First-principles data

CuAlSeTe (Cc), Cl substituting for Te, 1 in 8
functional: DFT-HSE06
calculated widest gap near the Fermi level: 2.003 eV
calculated gap between filled and empty levels: 0.000 eV

BaMg2AgZn(100) slab (I4mm), 9.1 Å thick
functional: optB86b-vdW
work function: 3.28 eV

Sn6SiO8 (I-4m2), titanium dopant on a tin site, 1/12 substitution
functional: DFT-HSE06
remark: doubtful: the moment doesn't fit the electron count, so bands are partly filled on this k-mesh
calculated widest gap near the Fermi level: 1.449 eV
calculated gap between filled and empty levels: 0.000 eV
net spin moment of the cell: 1 μB
largest spin moment on one atom: 0.767 μB

Fe7Rh (Im-3m)
functional: DFT-r2SCAN
density of states within about 0.4 eV of the Fermi level: 0.648 states/eV per atom
spin polarisation near the Fermi level: -58.32 %
largest spin moment on one atom: 2.944 μB

Pb3Se2Te (P-3m1), (11-20) surface, 8.8 Å film
functional: DFT-r2SCAN
ionization potential: 4.88 eV

Li3SmBi2(11-20) slab (P-3m1), 4.7 Å thick
functional: DFT-PBEsol
magnetic moment: 0.91 μB/atom

FeCo4Ni7 (P-1), (001) surface, 12.0 Å film
functional: r2SCAN+rVV10
work function: 5.08 eV

mu-W6Fe7(10-11) slab, 8.0 Å thick
functional: EAM (force field)
surface energy: 2.85 J/m2

Li4SrBi2(11-20) slab (R-3m), 4.8 Å thick
functional: DFT-HSE06
ionization potential: 3.68 eV

Cs2MoO2S2(001) slab (C2/c), 8.7 Å thick
functional: PET-MAD-S 1.6 (machine-learned potential)
surface energy: 0.14 J/m2

δ-SrSiO3, potassium dopant on a strontium site (site 3 of 3), 1/6 substitution
functional: SevenNet-l3i5 (machine-learned potential)
substitution energy: 4.08 eV

NaAgZnCdIn2S6 (Pm)
functional: PET-MAD-S 1.6 (machine-learned potential)
transverse speed of sound in a polycrystal: 1.834 km/s
elastic Debye temperature: 212.2 K

Sr2Zn2Sb2O (P6_3/mmc), neutral strontium vacancy defect (3-fold site), calculated in a cell of 42 atoms
functional: PBEsol+D3
calculated gap between filled and empty levels: 0.000 eV

Ba2AgIn3Sn4 (C222), Ga substituting for Sn (site 1 of 3), 1 in 12
functional: DFT-r2SCAN
remark: doubtful: it includes the strain energy of another functional's geometry
substitution energy: -0.23 eV

MgMnAu2 (Fm-3m)
functional: r2SCAN+rVV10
magnetic moment: 1.08 μB/atom

Sr2OPo(100) slab (P4/nmm), 9.6 Å thick
functional: HISS
calculated smallest direct gap: 2.132 eV